formula; symmetry; case; theory; remark; result
CuF2; -; sheet, -1.2% biaxial strain in its plane; PBEsol+U; -; ionization energy 8.9 eV
K3Mn2CoF9; P-1; -; PBE+U; -; "lattice constant a 5.999 Å; lattice constant b 6.009 Å; lattice constant c 14.76 Å"
MoTi3Ge4; R3; -; PBEsol; -; density of states within about 0.2 eV of the Fermi level 0.770 states/eV per atom
Fe2Ni3; P-3m1; -; PET-OMat-S (machine-learned potential); without LO-TO splitting; highest zone-center phonon 292 cm⁻¹
Hf3Si3N8; Pm; -; MACE-MPA-0+D3(BJ) (machine-learned potential); -; lowest optical phonon at the zone centre (negative if imaginary) 53.99 cm⁻¹
Cd4P6ICl; C2; -; GLLB-SC; -; theoretical smallest direct gap 2.410 eV
ordered Si0.25Ge0.75O2; Immm; -1.5% biaxial strain parallel to (001); MACE-MPA-0 (machine-learned potential); -; volume 9 Å³ per atom
CoPt2Ni; Cmmm; -; PBEsol; not the ground state; volume 13 Å³ per atom
La2RuAlO6; I4/m; +1% biaxial strain parallel to (001); LDA; -; magnetic moment 0.1 μB per atom
ordered Hf0.5Ti0.5O2; Cmmm; -; MACE-MPA-0 (machine-learned potential); without LO-TO splitting; highest zone-center phonon 758 cm⁻¹
Th2ZnN3; Immm; -; TPSS; -; density of states within about 0.4 eV of the Fermi level 0.221 states/eV per atom
ordered SnS0.2Te0.8; I4/mmm; under 1.5 GPa pressure; PBE; -; "lattice constant a 4.420 Å; lattice constant c 31.11 Å; density 6.208 g/cm³; mean distance to the nearest neighbour 3.041 Å"
Fe7Co5Ni2; P2/m; +1% biaxial strain parallel to (001); PBEsol; -; magnetic moment 2.1 μB per atom
Ge3Si3N8; Pm; +1.5% biaxial strain in the (001) plane, other dimensions held; r2SCAN; -; "mean distance to the nearest neighbour 1.781 Å; shortest distance from Si to its first shell of neighbours 1.739 Å; longest distance from Si to its first shell of neighbours 1.802 Å"
BaAl2ZrO6; R32; -; PBEsol; -; "lowest optical phonon at the zone centre (negative if imaginary) -231.9 cm⁻¹; mean electronic relative permittivity 4.909; long-wavelength refractive index (mean over directions) 2.216; birefringence (extraordinary less ordinary index) 0.013"
MnCoAgSn; F-43m; -; SCAN; doubtful; volume 16 Å³ per atom
SnZn5S6; P3m1; -; PBE; -; electron effective mass 0.92 electron masses
SiGa; I-4m2; -; PET-OMat-S (machine-learned potential); -; volume 17 Å³ per atom
In5GaAs6; Cm; applied [001]–[010] shear of +1.5%; PBE; -; "mean distance to the nearest neighbour 2.598 Å; shortest distance from In to its first shell of neighbours 2.647 Å; longest distance from In to its first shell of neighbours 2.696 Å"
Fe7Si4; P-6m2; -; PBE; -; "density of states within about 0.4 eV of the Fermi level 0.869 states/eV per atom; spin polarisation near the Fermi level -27.28 %; largest spin moment on one atom 2.205 μB"
Pb3HgS2Se2; Cm; -; GLLB-SC; -; theoretical smallest direct gap 1.673 eV
ordered Si0.5Sn0.5; R-3m; -; optB88-vdW; -; bulk modulus 51 GPa
Pb3Ge5; Cm; -; r2SCAN; doubtful: it includes the strain energy of another functional's geometry; formation energy 0.2 eV per atom
MgAgPO4; Cmcm; -; PBEsol; doubtful; hole mass (harmonic mean over directions) 1.991 m_e
LaAlNb2O8; C2; -; PBE; -; formation energy -2.9 eV per atom
Cd7S5Se2; R3m; -; Stillinger-Weber (force field); without LO-TO splitting; highest zone-center phonon 377 cm⁻¹
La2PN; P4/mmm; -; MACE-MPA-0 (machine-learned potential); -; "elastic constant C44 40.50 GPa; Poisson's ratio (Hill average) 0.247; longitudinal speed of sound in a polycrystal 5.183 km/s; transverse speed of sound in a polycrystal 3.006 km/s; elastic Debye temperature 348.1 K"
NaYZr2O6; Amm2; -; r2SCAN+D3(BJ); -; volume 14 Å³ per atom
HgAl3; P-6m2; -; PET-MAD-S 1.6 (machine-learned potential); -; lowest optical phonon at the zone centre (negative if imaginary) 24.11 cm⁻¹
Sb4As3I3; Cm; -; LDA; -; density of states within about 0.2 eV of the Fermi level 0.153 states/eV per atom
NbWMo2Se8; Pmm2; -0.8% biaxial strain in the (010) plane; optB88-vdW; doubtful; density of states within about 0.4 eV of the Fermi level 0.269 states/eV per atom
Fe3Ni; Pm-3m; in the unit cell of Fe3Pt; r2SCAN; -; "density of states within about 0.2 eV of the Fermi level 1.055 states/eV per atom; spin polarisation near the Fermi level -74.49 %; largest spin moment on one atom 3.051 μB"